First-principles data

InGaZnO4 (amorphous), Ga atom (bonded to 4 O; 3.71 Å from the defect) at an O vacancy holding two H (charge +2; as one H on metal and a hydroxyl; the missing O was bonded to 3 In and 1 Ga; nearest metals In at 2.1 Å, In at 2.2 Å, Ga at 2.3 Å, In at 2.4 Å and Ga at 3.4 Å) by HSE06 on r²SCAN geometries (remark: such values missed their lab check; a learned potential made the glass) -> quadrupole interaction constant C_Q of the ⁷¹Ga nucleus -19.8 MHz